Calculated properties

LaTeBr (Pnma, no. 62) by r2SCAN+rVV10 -> electric field gradient V_zz at Br 8.62 ×10²¹ V/m², quadrupole asymmetry parameter for bromine 0.23, magnitude of the Br quadrupole coupling constant 64.4 MHz, highest nuclear quadrupole resonance frequency of bromine 32.5 MHz
Cu14AuAs (Amm2, no. 38) by r²SCAN -> electric field gradient V_zz at As 6.60 ×10²¹ V/m², quadrupole asymmetry parameter for arsenic 0.28, magnitude of the As quadrupole coupling constant 49.6 MHz, highest nuclear quadrupole resonance frequency of arsenic 25.1 MHz
YCuMgTe3 (P21/m) by r2SCAN+rVV10 -> electric field gradient V_zz at Y -4.29 ×10²¹ V/m², quadrupole asymmetry parameter for yttrium 0.68, electric field gradient V_zz at Cu -1.08 ×10²¹ V/m², quadrupole asymmetry parameter for copper 0.94, magnitude of the Cu quadrupole coupling constant 5.73 MHz, highest nuclear quadrupole resonance frequency of copper 3.26 MHz
lead fluoroiodide (P4/nmm, no. 129) by r2SCAN+rVV10 -> electric field gradient V_zz at Pb 10.5 ×10²¹ V/m², quadrupole asymmetry parameter for lead 0.00, electric field gradient V_zz at I -8.99 ×10²¹ V/m², quadrupole asymmetry parameter for iodine 0.00, magnitude of the I quadrupole coupling constant 150 MHz, highest nuclear quadrupole resonance frequency of iodine 44.9 MHz
NaCoMnCl6 (C2/c, no. 15) by r2SCAN+U -> electric field gradient V_zz at Na -0.78 ×10²¹ V/m², quadrupole asymmetry parameter for sodium 0.29, magnitude of the Na quadrupole coupling constant 1.97 MHz, highest nuclear quadrupole resonance frequency of sodium 0.998 MHz, electric field gradient V_zz at Co 7.72 ×10²¹ V/m², quadrupole asymmetry parameter for cobalt 0.76
InSBr (P21/c) by r2SCAN+rVV10 -> electric field gradient V_zz at In -16.0 ×10²¹ V/m², quadrupole asymmetry parameter for indium 0.56, magnitude of the In quadrupole coupling constant 299 MHz, highest nuclear quadrupole resonance frequency of indium 48.5 MHz, electric field gradient V_zz at S -6.19 ×10²¹ V/m², quadrupole asymmetry parameter for sulfur 0.48
NiRuGe4 (I4/mcm, no. 140) by r²SCAN -> electric field gradient V_zz at Ni -3.36 ×10²¹ V/m², quadrupole asymmetry parameter for nickel 0.00, magnitude of the Ni quadrupole coupling constant 13.2 MHz, highest nuclear quadrupole resonance frequency of nickel 6.59 MHz, electric field gradient V_zz at Ru 0.99 ×10²¹ V/m², quadrupole asymmetry parameter for ruthenium 0.00
La2CoInGa (P4/mmm, no. 123) by r²SCAN -> electric field gradient V_zz at La 12.7 ×10²¹ V/m², quadrupole asymmetry parameter for lanthanum 0.34, magnitude of the La quadrupole coupling constant 63.5 MHz, highest nuclear quadrupole resonance frequency of lanthanum 13.4 MHz, electric field gradient V_zz at Co -15.1 ×10²¹ V/m², quadrupole asymmetry parameter for cobalt 0.00